formula	symmetry	method	result	lab value
LaAgAl3	I4mm	PBE	density 5.110 g/cm³; mean distance to the nearest neighbour 2.715 Å; lattice constant a 4.373 Å; lattice constant c 11.14 Å; mean distance from the Ag site to its 5 nearest neighbours 2.594 Å	-
HgSe<sub>2</sub>	Pa-3	PBEsol	density 7.886 g/cm³; mean distance to the nearest neighbour 2.525 Å; lattice constant a 6.709 Å; mean distance from the Hg site to its 6 nearest neighbours 2.841 Å	-
SSeTi	P3m1	PBE+D3(BJ)	density 4.541 g/cm³; mean distance to the nearest neighbour 2.449 Å; lattice constant a 3.417 Å; lattice constant c 5.745 Å; mean distance from the Ti site to its 6 nearest neighbours 2.476 Å	-
Pb<sub>2</sub>STe<sub>2</sub>Zn	P3m1	PBE	density 5.886 g/cm³; mean distance to the nearest neighbour 2.800 Å; lattice constant a 4.156 Å; lattice constant c 14.47 Å; mean distance from the Pb site to its 4 nearest neighbours 3.191 Å	-
HfMg<sub>4</sub>O<sub>8</sub>Si	C2/m	PBE	density 4.675 g/cm³; mean distance to the nearest neighbour 1.913 Å; lattice constant a 10.44 Å; lattice constant b 5.971 Å; lattice constant c 6.022 Å; β of the conventional cell 125.2 °	-
Li<sub>8</sub>O<sub>6</sub>Ti	P6<sub>3</sub>cm	PBEsol	density 2.330 g/cm³; mean distance to the nearest neighbour 1.900 Å; lattice constant a 5.524 Å; lattice constant c 10.75 Å; mean distance from the Ti site to its 4 nearest neighbours 1.816 Å	-
potassium metasilicate	C2/c	PBE	density 2.275 g/cm³; mean distance to the nearest neighbour 1.990 Å; lattice constant a 5.977 Å; lattice constant b 11.03 Å; lattice constant c 7.088 Å; β of the conventional cell 105.5 °	K2SiO3 (orthorhombic): density = 2.417 g/cm³
BaO<sub>6</sub>SnSrTi	F-43m	PBEsol	density 6.248 g/cm³; mean distance to the nearest neighbour 2.144 Å; lattice constant a 8.032 Å; mean distance from the Sn site to its 6 nearest neighbours 2.059 Å	-
ZrSi3O8	P3m1	r²SCAN	density 2.122 g/cm³; mean distance to the nearest neighbour 1.635 Å; lattice constant a 5.427 Å; lattice constant c 9.312 Å; mean distance from the Zr site to its 4 nearest neighbours 1.923 Å	-
Br<sub>2</sub>N<sub>2</sub>NbRu	P-6m2	PBEsol	density 6.192 g/cm³; mean distance to the nearest neighbour 2.193 Å; lattice constant a 3.376 Å; lattice constant c 10.38 Å; mean distance from the Ru site to its 6 nearest neighbours 2.666 Å	-
NbW<sub>2</sub>	Fmmm	PBEsol	density 15.74 g/cm³; mean distance to the nearest neighbour 2.724 Å; lattice constant a 3.181 Å; lattice constant b 4.508 Å; lattice constant c 13.55 Å; mean distance from the Nb site to its 8 nearest neighbours 2.775 Å	-
Y3Si6N11	P4bm	PBEsol	density 4.129 g/cm³; mean distance to the nearest neighbour 1.812 Å; lattice constant a 9.889 Å; lattice constant c 4.847 Å; mean distance from the Si site to its 4 nearest neighbours 1.729 Å	-
NbSi<sub>4</sub>Ti	Amm2	PBEsol	density 4.909 g/cm³; mean distance to the nearest neighbour 2.502 Å; lattice constant a 3.578 Å; lattice constant b 3.524 Å; lattice constant c 13.58 Å; mean distance from the Nb site to its 10 nearest neighbours 2.697 Å	-
CGePbSn	P3m1	rev-vdW-DF2	density 7.387 g/cm³; mean distance to the nearest neighbour 2.458 Å; lattice constant a 3.633 Å; lattice constant c 16.15 Å; mean distance from the Pb site to its first shell of neighbours 2.782 Å	-
WVN2	P-3m1	PBEsol	density 11.82 g/cm³; mean distance to the nearest neighbour 2.091 Å; lattice constant a 2.787 Å; lattice constant c 5.491 Å; mean distance from the V site to its 6 nearest neighbours 2.067 Å	-
Ag<sub>2</sub>CdSe<sub>4</sub>Si	I-4	PBEsol	density 5.573 g/cm³; mean distance to the nearest neighbour 2.421 Å; lattice constant a 5.936 Å; lattice constant c 11.37 Å; mean distance from the Ag site to its 4 nearest neighbours 2.615 Å	-